zinc-blende BN, defect pair of a S-on-N substitution and a H interstitial defect (S_{N}–Hᵢ), charge 0, atom: N with 4 B at 1.54 to 1.57 Å, 1.9 Å from the defect
functional: PBEsol ΔSCF on r2SCAN geometries
remark: such values missed their lab check
N 1s core-level shift (CLS) referenced to the ideal bulk crystal: -0.42 eV

bare AlN(10-10), surface N atom (bonded to 3 Al, and to Hf of the adsorbate; 0.2 Å above the adsorbate-free surface's top heavy atom) beside adsorbed HfCp(NMe2)3 (with a ligand detached from its metal), coverage 0.59 per nm²
functional: PBEsol ΔSCF on r2SCAN+rVV10 geometries
remark: its lab check passed, but had no case like this; partly dissociated, with a bond stretched by over 18%; at best metastable, as a reacted form is lower
N 1s binding energy shift relative to the substrate peak: 0.14 eV

clean Cu(100) surface, N atom (bonded to N and O, and to Cu of the surface) of intact adsorbed N2O, surface coverage 0.99 nm⁻²
functional: r2SCAN ΔSCF on r2SCAN+rVV10 geometries
remark: not checked against measurements; at best metastable, as a reacted form is lower
core-level N 1s binding-energy shift (relative to N bonded to N and O in gaseous N2O, after adding the adsorbate-free surface's work function): -8.20 eV
initial-state part of the N 1s shift (relative to N bonded to N and O in gaseous N2O, after adding the adsorbate-free surface's work function): -2.73 eV
final-state (screening) part of the N 1s shift (relative to N bonded to N and O in gaseous N2O, after adding the adsorbate-free surface's work function): -5.47 eV

pseudomorphic Al₀.₂₅Ga₀.₇₅N/GaN(0001), N atom (bonded to 3 Ga at 1.86 to 2.02 Å and 1 Al at 1.91 Å; 3.2 Å from the defect's centre; 1.7 Å into the Al0.25Ga0.75N from the interface at the N face (000-1) of GaN) at an N vacancy (charge +3; 1.6 Å into the Al0.25Ga0.75N from the interface at the N face (000-1) of GaN) in a stack
functional: HSE06 ΔSCF
remark: atoms' shifts narrowly missed their lab check; one small model of the interface; the alloy is an ordered stand-in
N 1s BE shift vs. the same atom without the defect: 1.34 eV